Compound; Symmetry; Method; Result
Ni2FeSe2; Ibam, no. 72; r2SCAN; "density 7.27 g/cm3; cohesive energy of the solid 3.94 eV per atom; electronic density of states at the Fermi level N(EF) 0.426 per eV per atom"
Co2(CN2)3; C2/m, no. 12; r2SCAN+rVV10; atomic volume 9.6 A^3/atom